crystal  case  theory  remark  vertical charge transition level above the Ge VBM (charge +1 → 0) [eV]  relaxation energy after the vertical transition from charge +1 to 0 [eV]  configuration coordinate displacement ΔQ for the +1/0 transition [amu^½ Å]
a Ge dangling bond (backed by three Ge) near the interface of nitrided GeO2 on Ge(001)  0.9 Å into the Ge from interface 1  HSE  one site in one model; one charge is only metastable; this method failed its lab check on Si and SiC  -0.19  0.25  4.1